Computed values

1. AgZnPO4 (I-4): r²SCAN CBM effective mass 0.44 mₑ
2. monoclinic Hg2Zn8S2Te5Se3 (C2): LDA CBM effective mass 0.06 mₑ
3. tetragonal Al5P4Sb (I-4): r²SCAN+rVV10 (remark: doubtful) CBM effective mass 0.32 mₑ
4. monoclinic MgY2Te4 (C2/m): GGA-PBEsol CBM effective mass 0.44 mₑ
5. monoclinic Cd3Zn2Te5 (Cm): GGA-PBEsol CBM effective mass 0.06 mₑ
6. triclinic MgGaAlSe3Te (P1): r²SCAN CBM effective mass 0.24 mₑ
7. Cs3TlCd2Ti2O8 (P-4): LDA CBM effective mass 0.67 mₑ
8. Mn2GeI6 (P-31m): LDA (VWN) (remark: not the ground state; doubtful) CBM effective mass 2.90 mₑ
9. rhombohedral Mg2Zn3Se2Te3 (R3m): r²SCAN CBM effective mass 0.16 mₑ
10. AlPSiS (P3m1), sheet, 2 layers: HLE16 CBM effective mass 0.40 mₑ
11. trigonal GaSiO3 (P-31m): TASK CBM effective mass 0.45 mₑ
12. Be4CdTe5 (I-4m2): HSE CBM effective mass 0.37 mₑ